{"compound": "hydrogen interstitial (H_i) in low-density amorphous InGaZnO4, density 5.53 g/cc", "system": "168-atom model no. 6", "method": "r²SCAN + transition-state theory", "remark": "a learned potential made the glass; the activation energy is too high, to judge by measurements", "log10 of the diffusion pre-exponential factor D_0 in cm²/s, charge state +1, 100 to 400 °C": -2.7}